According to optB86b-vdW, Ca3Cu2S2F4 in R-3m has an atomic volume of 15 Å³/atom.
According to DFT-r2SCAN, CaB₂C₆ in P6/mmm, no. 191 has an atomic volume of 11 Å³/atom.